Simulation summary

Pt2Ga in Pmma (r²SCAN geometry, b < c < a setting) was studied in HSE06 + Boltzmann transport with a constant relaxation time (remark: the same calculation in r2SCAN missed its lab check on Hall coefficients for a constant mean free path), where its weak-field ordinary Hall coefficient at 295 K with the magnetic field along the a axis equals -30.4 ×10⁻¹⁰ m³/C, its low-field Hall coefficient R_0 for H ∥ b at T = 295 K equals -33.4 ×10⁻¹⁰ m³/C, its ordinary part of the weak-field Hall coefficient at 295 K for H//c (R_H < 0 if electron-like) equals -3.97 ×10⁻¹⁰ m³/C and its ordinary Hall effect (OHE) coefficient averaged over orientations at 295 K (weak field, negative for electrons) equals -22.6 ×10⁻¹⁰ m³/C.